CH3CH2CH* → CH3CH2C* + H* on Ru(10-11) / rev-vdW-DF2 / transition-state C–H bond length for the bond being broken 1.45 Å / ν_imag of the transition state (magnitude, slab frozen) 517 cm-1 / net charge on the adsorbate at the saddle point (Bader partitioning) -0.38 e / E_ZPE(TS) − E_ZPE(IS) -0.08 eV
Cu2O(100) with 5.6 bridging OH/nm² (model of native copper oxide), (ethylcyclopentadienyl)(pyrrolyl)ruthenium adsorbed, 1.43 nm² surface unit cell / r2SCAN+rVV10 / minimum interatomic distance between N of the adsorbed molecule and H of the substrate surface 1.82 Å / adsorbate net charge from Bader analysis 0.02 e
the reaction C2H2* → 2 CH* on Ni/Si-terminated NiSi(010) (axes b < a < c) / harmonic transition-state theory on optB88-vdW//rev-vdW-DF2 (remark: the same calculation in rev-vdW-DF2 missed its lab check on barriers; the barrier may be too low, as DFT didn't follow the whole path) / log10 of the forward rate coefficient in s⁻¹ at 200 °C 1.2 / log10 of the forward rate coefficient in s⁻¹ at 300 °C 3.3 / log10 of the forward rate coefficient in s⁻¹ at 400 °C 4.7 / log10 of the reverse rate coefficient in s⁻¹ per surface site at 300 °C, for unit coverages of the reacting species 2.4 / log₁₀ of the surface reaction probability per collision from the gas phase at 300 °C 0.0
Bi-doped orthorhombic Pbcn Hf0.5Zr0.5O2 with 12.5% of cation sites doped and charge-compensating O vacancies on 3.12% of O sites, unstressed, disorder represented by a single Hf14Zr14Bi4O62 quasirandom cell / GGA-PBEsol (remark: not checked against measurements) / energy difference from the polar Pca2_1 phase, E − E(Pca2_1) 52.8 meV per formula unit
hydrogen-terminated 4H-SiC(0001) surface with one H bonded to each topmost Si, reaction Si-H* + BuSH → Si-SBu* + H2 (BuSH = butanethiol), 0.98 nm² surface unit cell / ωB97M-V//r2SCAN+rVV10 (remark: not checked against measurements; on the hexagonally stacked one of this polytype's two terraces) / E(adsorbed products) − E(separated reactants) -0.59 eV / ΔEr for non-interacting reactants going to non-interacting products -0.53 eV / energy required to desorb the gaseous product 0.06 eV
O-site N dopant in a-In2O3, at an O site with original In–O bond lengths of 2.07, 2.08 and 2.14 Å, EF at the CBM, referenced to ½N2 and ½O2 / r²SCAN (remark: a learned potential made the glass; not checked against measurements, and a related check on crystals missed; a single hole may be bound too weakly; one site in one model) / formation energy in charge state 0 4.58 eV
an isolated pair of neutral Si and Br atoms, lowest electronic state found, relative to the separate atoms / scalar-relativistic CCSD(T) (remark: not checked against measurements) / interaction potential at an internuclear distance of 0.2 Å 9278.5 eV / interaction potential at an internuclear distance of 0.25 Å 5784.2 eV / interaction potential at an internuclear distance of 0.3 Å 3757.9 eV / interaction potential at an internuclear distance of 0.35 Å 2554.6 eV / interaction potential at an internuclear distance of 0.4 Å 1815.3 eV / interaction potential at an internuclear distance of 0.45 Å 1340.3 eV
bare Cu(111) surface, etch step CH3F(g) → CH3 (on 3 Cu) + F (on 3 Cu) (CH3F breaking its C-F bond), surface unit cell of 0.88 nm² / rev-vdW-DF2//r2SCAN+rVV10 (remark: not checked against measurements) / adsorption energy before reaction (negative if bound) -0.16 eV / energy of the product relative to the separated reactants -0.41 eV
SiCl2/C54-TiSi2(111) (Si-terminated) / rev-vdW-DF2 (remark: this method missed its lab check on binding energies) / harmonic Gibbs free energy of adsorption at 10 Pa and 200 °C -0.67 eV / harmonic Gibbs free energy of adsorption at 10 Pa and 300 °C -0.42 eV / harmonic Gibbs free energy of adsorption at 10 Pa and 400 °C -0.17 eV
CCCHCO* → CHCC* + CO* on Si-terminated CoSi2(111) / optB88-vdW//rev-vdW-DF2 (remark: the same calculation in rev-vdW-DF2 missed its lab check) / transition-state energy relative to the adsorbed reactant 1.02 eV
cluster of 2 Cu atoms on a WSe2 monolayer, not reacted with the substrate / GGA-PBEsol (remark: the same calculation in r2SCAN+rVV10 missed its lab check) / energy of the heaped or upright form less the flat-lying form -0.11 eV
Al(CH3)2Cl* + ScI3* -> Al(CH3)2ClI* + ScI2* on Al/Sc-terminated Al3Sc (111) / harmonic transition-state theory on rev-vdW-DF2 (remark: this method missed its lab check on barriers; only an estimate, as no saddle converged) / 200 °C forward rate constant per site at unit coverages, log10(k/s⁻¹) -1.8 / 300 °C forward rate constant per site at unit coverages, log10(k/s⁻¹) 0.6 / 400 °C forward rate constant per site at unit coverages, log10(k/s⁻¹) 2.3 / log10 of the reverse rate coefficient in s⁻¹ per surface site at 300 °C, for unit coverages of the reacting species 9.4
gas-phase ligand exchange SiH3N(CH3)2 + Al(C2H5)3 → SiH3CH2CH3 + Al(N(CH3)2)(C2H5)2 / transition-state theory with Eckart tunneling on ωB97M-V//ωB97X-D3(BJ) (remark: not checked against measurements; overstated, as the saddle lies below the reactants) / log10 of the ratio of reaction rate to collision rate at 100 °C in the high-pressure limit -8.4 / log10 of the ratio of reaction rate to collision rate at 200 °C in the high-pressure limit -8.2 / log10 of the ratio of reaction rate to collision rate at 300 °C in the high-pressure limit -8.0 / log10 of the ratio of reaction rate to collision rate at 400 °C in the high-pressure limit -7.9
SrPdIn4 (Cmcm), after r2SCAN structural relaxation, unit cell with a < c < b / HSE06 + Boltzmann transport with a constant mean free path (remark: the same calculation in r2SCAN missed its lab check) / apparent carrier conc. n_Hall at 295 K (from magnitude of avg. RH) 4.72 ×10²² cm⁻³ / Hall mobility μH at 295 K per nanometer of mean free path 0.779 cm² V⁻¹ s⁻¹
the gas-phase dissociative ionization e⁻ + BF3(NHMe2) → BF2(NHMe2) + F⁺ + 2 e⁻ / B2GP-PLYP-D3(BJ)//ωB97X-D3(BJ) (remark: not checked against measurements) / thermochemical threshold Eth(0 K) 24.70 eV
pristine (0001) facet of α-phase Al2O3, I atom (bonded to Al of the surface; one of 2 alike) of reacted SiH2I2 (split into SiH (on O), H (on Al) and 2 × I (on Al)), adsorption density 0.73 nm⁻² / HSE06 ΔSCF on r2SCAN+rVV10 geometries (remark: not checked against measurements; other products may be lower) / I 3d5/2 core-electron binding energy shift (ΔCEBE) relative to I bound to Si in an isolated SiH2I2 molecule -3.00 eV